Calculated properties

Si0.5Ge0.5(100)-(2×1), with one H on each dimer atom, reaction Ge-H* + SiH2Cl2 → Ge-Cl* + SiH3Cl, 1.22 nm² cell; r2SCAN+rVV10 (remark: one random arrangement of the alloy); Ge–Cl separation at the saddle point for the bond that forms 2.71 Å; Si–H separation at the saddle point for the bond that forms 1.54 Å; d_TS(Ge–H) of the bond cleaved in the reaction 1.86 Å; d_TS(Si–Cl) of the bond cleaved in the reaction 2.53 Å; lower limit on the imaginary-mode wavenumber at the TS 123 cm-1; ZPE contribution to the energy of the transition state measured from the separated reactants 0.00 eV
Ge(100)-(2×1) slab fully Cl-capped at the dimers, one Cl per dimer atom, etch step (*Ge)2(*GeCl)GeCl + Cl2(g) → (*Ge)2GeCl2 + *GeCl2 (Cl2 breaking the Ge-Ge dimer bond), 1.28 nm² surface cell; r2SCAN+rVV10 (remark: its electronic state is in doubt); Ge-Cl distance at the transition state (a bond that the reaction forms, shorter of two) 3.06 Å; Ge-Cl distance at the transition state (a bond that the reaction forms, longer of two) 3.08 Å; r‡(Cl-Cl), bond cleaved in the reaction 2.44 Å; r‡(Ge-Ge), bond cleaved in the reaction 2.59 Å; lower bound on the imaginary-mode wavenumber of the transition state 219 cm-1
Si(111) with a monolayer of H (one on each outermost Si atom), etch step (*Si)GeH2(OH) + HCl(g) → *SiH + GeH2Cl(OH)(g) (HCl breaking the last Ge-Si back bond), 1.15 nm² surface cell; r2SCAN+rVV10; Ge-Cl distance at the transition state (a bond that the reaction forms) 2.82 Å; Si-H distance at the transition state (a bond that the reaction forms) 1.71 Å; scissile Cl–H bond length in the transition structure 1.86 Å; scissile Ge–Si bond length in the transition structure 2.88 Å; lower bound for the imaginary wavenumber at the transition state 604 cm-1